According to HSE06, YGa (Cmcm) (+2% axial strain along [100] at fixed cross-section) has a N(E) within ~0.2 eV of EF of 0.617 states/eV per atom, a mean Fermi speed of 3.316 10⁵ m/s, a strain energy of 3.477 meV per atom and a σ (uniaxial, tension positive) of 2.278 GPa. At the PBEsol level, ordered NbW0.8Mo0.2 (P4/mmm) shows a N(E) within ~0.2 eV of EF of 0.636 states/eV per atom. At the LDA level, SnV2S5Te (P3m1) (constrained to the SnMo2S5Te lattice) shows a N(E) within ~0.2 eV of EF of 0.542 states/eV per atom, a spin polarization near the Fermi level of -37.70 % and a largest local magnetic moment (spin contribution) of 0.553 μ_B. At the HSE06 level, orthorhombic SrCuO2 ([001]–[100] shear strain: +1.12%) shows a N(E) within ~0.2 eV of EF of 0.107 states/eV per atom.